Calculated properties

formula; symmetry; functional; cutoff MFP giving half of the total lattice thermal conductivity at 300 K by the BTE with the HSE06 hybrid functional [nm]; fractional four-phonon scattering rate Γ4/Γ_tot of heat-carrying phonons at 300 K from the HSE06 Boltzmann transport equation (BTE) [%]
GdMn3V4O12; Im-3, No. 204; HSE06 hybrid DFT; 3.2; 7.0